[r2SCAN meta-GGA] Eu2Sc2Ge2O (I4/mmm): optical absorption per unit volume of a small spherical particle in water between 400 and 700 nm = 17 μm²/μm³, optical absorption per unit volume of a small spherical particle in water between 700 and 1350 nm = 5.6 μm²/μm³
[r²SCAN+rVV10] Y8ZnTe4Se3 (R-3m): ħω_p (intraband, unscreened) = 2.82 eV, smallest principal value of unscreened ħω_p = 2.32 eV, energy of the lowest plasmon mode = 15.89 eV, −ε′/ε″ (633 nm) = 0.04, opaque-surface solar absorptance α_sol = 55 %, T_vis of a 10 nm film = 59 %